Fe3Si (Fm-3m, no. 225), Cr replacing Si, 1 in 8 by DFT (r2SCAN) (remark: doubtful) => substitution energy 1.35 eV
Ca3WN3 (P63/m), C substituting for N, 1 in 12 by DFT (PBEsol) => substitution energy 2.09 eV